- Hf4PtGa (I422, no. 97): PET-OMAD-S (machine-learned potential) (remark: without LO-TO splitting) highest phonon wavenumber at q = 0 (without LO–TO splitting) 222 cm⁻¹
- ordered In0.5Ga0.5Cl3 (C2, no. 5): PET-OMat-S+D3(BJ) (machine-learned potential) (remark: without LO-TO splitting) highest phonon wavenumber at q = 0 (without LO–TO splitting) 287 cm⁻¹
- ordered CdSe0.5Te0.5 (P-4m2, no. 115), uniaxially strained by +1% along [100]: GGA-PBEsol (remark: without LO-TO splitting) highest phonon wavenumber at q = 0 (without LO–TO splitting) 169 cm⁻¹
- PdSi3 (Pmmn): PET-OMat-S (machine-learned potential) (remark: without LO-TO splitting) highest phonon wavenumber at q = 0 (without LO–TO splitting) 393 cm⁻¹
- HfWTi2Si4 (Pmm2): HSE (remark: without LO-TO splitting) highest phonon wavenumber at q = 0 (without LO–TO splitting) 439 cm⁻¹
- La2AgAs2O (C2/m, no. 12): SevenNet-0 (machine-learned potential) (remark: doubtful: it relaxed to a cell whose proportions differ from the given one's by over 8%; without LO-TO splitting) highest phonon wavenumber at q = 0 (without LO–TO splitting) 357 cm⁻¹
- Zr3NbAl2C2 (P3m1): HSE (remark: without LO-TO splitting) highest phonon wavenumber at q = 0 (without LO–TO splitting) 604 cm⁻¹
- FeCo2Pt (P4/mmm, no. 123): GGA-PBEsol (remark: without LO-TO splitting) highest phonon wavenumber at q = 0 (without LO–TO splitting) 246 cm⁻¹